Calculated properties

| Compound | Symmetry | Method | Superconducting temperature by anisotropic Eliashberg theory [K] |
|---|---|---|---|
| NaAuIn2 | Cmcm | anisotropic Eliashberg theory in PBEsol | 0.0 |
| LaCuSiH | P3m1 | anisotropic Eliashberg theory in PBEsol | 1.1 |
| LiSc2Ir | Fm-3m | anisotropic Eliashberg theory in PBEsol | 0.0 |
| Li2PdIn | F-43m | anisotropic Eliashberg theory in PBEsol | 0.1 |